Simulation summary

Compound & System & Functional & Remark & Fermi level, counted upwards from the conduction band minimum, at which the ion takes two electrons and parts into a neutral O vacancy and a distant ion (charge +1) [eV] \\
\hline
fluorine substituting for oxygen in amorphous InGaZnO$_4$ & on O site, pre-defect bond distances to Ga/Zn/In = 1.89/1.95/2.12 Å & DD-PBE0 & a learned potential made the glass; not checked against measurements; one site in one model & 0.38 \\
O-site F in amorphous Ga-Zn mixed oxide ([Ga]:[Zn] = 5:1) & O site, originally CN = 3 with r(O–Ga) = 1.79, 1.88, 1.91 Å & HSE & a learned potential made the glass; not checked against measurements; one site in one model; it settled at another place or with other bonds & -0.52 \\